Compound  Symmetry  System  Theory  Remark  Substitution energy [eV]
tetragonal intermetallic Sr$_2$Pt$_4$CuAl$_3$  P$\bar{4}$m2  Zn replacing Al (4-fold site), 1 in 12  PBEsol  -  0.65
AgGa6  P4/mmm  Al substituting for Ga (12-fold site), 1 in 24  LDA  -  -0.13
tetragonal intermetallic CrFe$_2$Al  P4/mmm  Ti replacing Cr, 1 in 8  r2SCAN  doubtful: the cells may be in different spin or electronic states, so their differences needn't come from the stated change  -2.06
vysotskite (PdS)  -  Ca replacing Pd (site 3 of 3), 1 in 16  PBEsol  -  -2.25
orthorhombic barium gold copper arsenide (Ba$_2$AuCu$_3$As$_4$)  C222  Sn replacing As (site 1 of 3), 1 in 12  MACE-MPA-0 (machine-learned potential)  -  0.39
pyrite-type PdN$_2$  Pa$\bar{3}$  As replacing N, 1 in 32  HSE06  doubtful: it includes the strain energy of another functional's geometry  -0.07
orthorhombic calcium thallium oxide (CaTl$_2$O$_4$)  Cmcm  Ge replacing Tl, 1 in 12  r2SCAN+rVV10  -  -2.30
monoclinic indium gallium aluminum antimonide (In$_3$Ga$_4$AlSb$_8$)  Pm  Se replacing Sb (site 1 of 8), 1 in 16  HSE06  doubtful: it includes the strain energy of another functional's geometry  0.02